Computed values

When NbZrTi2N4 (space group Pmm2) (with the lattice vectors of HfZrTi2N4) is calculated with DFT-r2SCAN, the electron-phonon coupling constant λ is 0.586 and the electrons' mean free path at 300 K is 3.791 nm.
When Y2CuAgC (space group P4/mmm) is calculated with DFT-PBEsol, the formation energy is -0.23 eV per atom.
When Y6Zn3AlGa2 (space group Immm) (+2.4% axial strain in the [001] direction) is calculated with HISS, the density of states within about 0.4 eV of the Fermi level is 0.459 states/eV per atom, the energy relative to the unstrained cell is 5.015 meV/atom and the uniaxial stress, positive in tension is 2.833 GPa.
When ScZnAlO4 (space group R3m) is calculated with PET-OMAD-S (machine-learned potential), the volume is 10.8 Å³ per atom.